DFT results

Task: estimate the RPBE ΔSCF on r²SCAN+rVV10 geometries result for a C atom (bonded to 3 H and C; one of 3 alike) of intact adsorbed (2,4-dimethylpentadienyl)(ethylcyclopentadienyl)ruthenium on bare, unpassivated (110) RuAl (coverage 1.00 per nm²) (remark: not checked against measurements; partly dissociated, with a bond stretched by over 18%).
Answer: core-level C 1s binding-energy shift (relative to C bonded to 3 H and C in gaseous Ru(EtCp)(dmpd), 1.51 Å from its heavy neighbour, after adding the adsorbate-free surface's work function) -0.67 eV

Task: estimate the r²SCAN ΔSCF on r²SCAN+rVV10 geometries result for a C atom (in C4H10AlO; bonded to 3 H and C; one of 2 alike) of reacted AlMe2(OiPr) (split into C4H10AlO (on Al and O) and CH3 (on Al)) on clean (0001) face of Al2O3 in the alpha phase (coverage 0.73 per nm²) (remark: not checked against measurements; other products may be lower).
Answer: C 1s CLS (zero at C attached to 3 H and C in gas-phase Me2AlOiPr) -0.20 eV, initial-state part of the C 1s shift (relative to C bonded to 3 H and C in gaseous AlMe2(OiPr)) 0.69 eV and final-state (screening) part of the C 1s shift (relative to C bonded to 3 H and C in gaseous AlMe2(OiPr)) -0.89 eV

Task: estimate the HSE06 ΔSCF on r²SCAN+rVV10 geometries result for a C atom (bonded to 2 H, C and Ga, and to Hf of the surface) of intact adsorbed GaEt3 on clean (-111)-oriented monoclinic HfO2 surface (coverage 0.76 per nm²) (remark: not checked against measurements).
Answer: core-level C 1s binding-energy shift (relative to C bonded to 2 H, C and Ga in gaseous GaEt3) -0.74 eV

Q: What does RPBE ΔSCF on r²SCAN+rVV10 geometries give for a C atom (in C12H13Ru; bonded to 2 H and 2 C; one of 2 alike) of reacted (benzene)(1,3-cyclohexadiene)ruthenium (split into C12H13Ru (on Ru) and H (on Ru)) on bare Ru(0001) (coverage 0.99 per nm²) (remark: not checked against measurements; other products may be lower; the hole is probably overscreened in this small cell; a charge-transfer final state, so the main line may lie higher)?
A: The core-level C 1s binding-energy shift (relative to C bonded to 2 H and 2 C in gaseous Ru(C6H6)(chd), after adding the adsorbate-free surface's work function) is 0.19 eV.

Task: estimate the r²SCAN ΔSCF on r²SCAN+rVV10 geometries result for a C atom (bonded to 3 H and N; one of 10 alike) of intact adsorbed Ta(NMe2)5 on bare Si(100), with buckled dimers (p(2×2)) (coverage 0.85 per nm²) (remark: not checked against measurements; partly dissociated, with a bond stretched by over 18%; at best metastable, as a reacted form is lower).
Answer: core-level C 1s binding-energy shift (relative to C bonded to 3 H and N in gaseous Ta(NMe2)5) 1.25 eV, initial-state part of the C 1s shift (relative to C bonded to 3 H and N in gaseous Ta(NMe2)5) 2.83 eV and final-state (screening) part of the C 1s shift (relative to C bonded to 3 H and N in gaseous Ta(NMe2)5) -1.58 eV

Q: What does RPBE ΔSCF on r²SCAN+rVV10 geometries give for a C atom (bonded to 2 O and C, and to W of the surface) of intact adsorbed EtCOOH on bare W(110) slab (coverage 0.88 per nm²) (remark: not checked against measurements)?
A: The C 1s core-level shift vs. C bonded to 2 O and C in gaseous propanoic acid (adsorbate-free surface work function added) is -3.56 eV.

Q: What does HSE06 ΔSCF give for a C atom (bonded to 4 Si at 1.81 to 1.99 Å; 1.8 Å from the defect's centre; 1.2 Å into the 4H-SiC from the interface at the Si face (0001) of 4H-SiC) at a Si dangling bond (backed by three C) (charge +1; 1.1 Å into the 4H-SiC from the interface at the Si face (0001) of 4H-SiC) in a stack of 4H-SiC with SiO2 films on its polar faces (model 2) (remark: atoms' shifts narrowly missed their lab check; one small model of the interface)?
A: The C 1s CLS vs. the mean BE inside defect-free 4H-SiC is 1.20 eV.

Q: What does HSE06 ΔSCF on r²SCAN+rVV10 geometries give for a C atom (bonded to 3 F and C; one of 2 alike) of intact adsorbed hexafluoroacetylacetone (enol) on hydroxylated monoclinic ZrO2(-111), with 4.5 bridging OH per nm² (coverage 0.75 per nm²) (remark: not checked against measurements; at best metastable, as a reacted form is lower; a bond of the surface opens)?
A: The shift in C 1s binding energy from that of C bonded to 3 F and C in hexafluoroacetylacetone vapor (1.34, 1.34, 1.34 and 1.52 Å from its non-hydrogen neighbors) is -2.24 eV.

Q: What does r²SCAN ΔSCF on r²SCAN+rVV10 geometries give for a C atom (in C6H15HfN2; bonded to 3 H and C; 4.1 Å above the adsorbate-free surface's top heavy atom) of the adsorbed product of the step O-Hf(NEtMe)3* → O-Hf(NEtMe)(NMeCHMe)* + HNEtMe (earlier: Hf(NEtMe)4 binds at O-H and loses NEtMe as HNEtMe) on α-cristobalite SiO2(101) with 4.9 single silanols per nm² (coverage 0.61 per nm²) (remark: not checked against measurements; the product may have lower forms)?
A: The C 1s core-level shift (CLS) relative to the C atom with 3 H and one C as nearest neighbors in the free Hf(NEtMe)4 molecule is -0.16 eV, the initial-state part of the C 1s shift (relative to C bonded to 3 H and C in gaseous Hf(NEtMe)4) is 0.26 eV and the final-state (screening) part of the C 1s shift (relative to C bonded to 3 H and C in gaseous Hf(NEtMe)4) is -0.42 eV.

Task: estimate the PBEsol ΔSCF on r²SCAN+rVV10 geometries result for a C atom (bonded to 2 F and C, and to Mo of the surface; one of 2 alike) of intact adsorbed hexafluorobutadiene on Mo(110)-(2×1)-O (θ = 1/2, 3-fold hollow sites) (coverage 0.89 per nm²) (remark: not checked against measurements; a bond of the surface opens).
Answer: C 1s core-level shift (CLS) referenced to C with 2 F and one C as neighbors in the free C4F6 molecule, with the surface's pre-adsorption work function added -3.11 eV

Q: What does HSE06 ΔSCF on r²SCAN+rVV10 geometries give for a C atom (in C7H9Ru; bonded to H, 2 C and Ru; one of 4 alike) of the adsorbed product of the step N-H* + Ru(EtCp)2 → N-Ru(EtCp)* + EtCpH on β-Si3N4(0001) (6.0 NH2/nm², 6.0 NH/nm²) (coverage 0.67 per nm²) (remark: not checked against measurements; the product may have lower forms)?
A: The core-level C 1s binding-energy shift (relative to C bonded to H, 2 C and Ru in gaseous Ru(EtCp)2, 1.43, 1.43 and 2.18 Å from its heavy neighbours) is -1.07 eV.

Q: What does RPBE ΔSCF on r²SCAN+rVV10 geometries give for a C atom (in C4H10Ga; bonded to 3 H and C; one of 2 alike) of reacted GaEt3 (split into C4H10Ga (on Si and Ti) and C2H5 (on Si and Ti)) on TiSi2(001) (Strukturbericht C54, clean surface) (coverage 0.64 per nm²) (remark: not checked against measurements; the thin slab distorts; the surface is metastable, as it has a lower form; other products may be lower)?
A: The C 1s binding energy shift relative to C bonded to 3 H and C in gas-phase triethylgallium, after adding the work function of the adsorbate-free surface is -1.33 eV.

Q: What does PBEsol ΔSCF on r²SCAN+rVV10 geometries give for a C atom (bonded to H, 2 C and Zr; one of 5 alike) of intact adsorbed ZrCp(NMe2)3 on Ir(111)-(2×2) with 0.25 ML of O in fcc sites (coverage 0.98 per nm²) (remark: not checked against measurements)?
A: The core-level C 1s binding-energy shift (relative to C bonded to H, 2 C and Zr in gaseous ZrCp(NMe2)3, after adding the adsorbate-free surface's work function) is 0.34 eV.

Q: What does RPBE ΔSCF on r²SCAN+rVV10 geometries give for a C atom (bonded to 3 F and C; 2.7 Å above the adsorbate-free surface's top heavy atom) of intact adsorbed hexafluoroacetylacetone (enol) on clean Si-Co-Si trilayer-terminated CoSi2(111) (coverage 0.91 per nm²) (remark: not checked against measurements)?
A: The core-level C 1s binding-energy shift (relative to C bonded to 3 F and C in gaseous Hhfac, 1.32, 1.34, 1.35 and 1.54 Å from its heavy neighbours, after adding the adsorbate-free surface's work function) is -2.11 eV.

Q: What does PBEsol ΔSCF on r²SCAN+rVV10 geometries give for a C atom (bonded to H, C and N; 4.3 Å above the adsorbate-free surface's top heavy atom) of intact adsorbed imidazole on bare Cu(111) slab (coverage 1.14 per nm²) (remark: not checked against measurements; the hole is probably overscreened in this small cell; a charge-transfer final state, so the main line may lie higher)?
A: The core-level C 1s binding-energy shift (relative to C bonded to H, C and N in gaseous imidazole, 1.37 and 1.37 Å from its heavy neighbours, after adding the adsorbate-free surface's work function) is -0.21 eV.

Q: What does PBEsol ΔSCF on r²SCAN+rVV10 geometries give for a C atom (bonded to 2 H, C and Al, and to Al of the surface) of intact adsorbed AlEt3 on bare, unpassivated (110) NiAl (coverage 1.08 per nm²) (remark: not checked against measurements)?
A: The core-level C 1s binding-energy shift (relative to C bonded to 2 H, C and Al in gaseous AlEt3, after adding the adsorbate-free surface's work function) is -1.00 eV.

Q: What does PBEsol ΔSCF on r²SCAN+rVV10 geometries give for a C atom (in C3H9Si; bonded to 3 H and Si, and to Al of the surface) of reacted SiMe3Cl (split into C3H9Si (on Al and N) and Cl (on Al)) on bare AlN(10-10) (coverage 1.08 per nm²) (remark: not checked against measurements; other products may be lower)?
A: The C 1s CLS (ref.: C bonded to 3 H and 1 Si in gas-phase TMSCl) is -0.43 eV.

Task: estimate the RPBE ΔSCF on r²SCAN+rVV10 geometries result for a C atom (bonded to 2 C and O, and to Ti of the surface) of intact adsorbed acetylacetone (enol) on bare TiN(100) (coverage 0.86 per nm²) (remark: not checked against measurements).
Answer: core-level C 1s binding-energy shift (relative to C bonded to O and 2 C in gaseous Hacac, 1.31, 1.38 and 1.49 Å from its heavy neighbours, after adding the adsorbate-free surface's work function) -4.76 eV

Q: What does PBEsol ΔSCF on r²SCAN geometries give for W on C's site in C (Fd-3m) (charge +2, atom: C with 4 C at 1.52 to 1.63 Å and 1 W at 2.18 Å, 2.2 Å from the defect) (remark: such values missed their lab check)?
A: The C 1s core-electron binding energy shift (ΔCEBE) relative to the pristine lattice is 2.47 eV.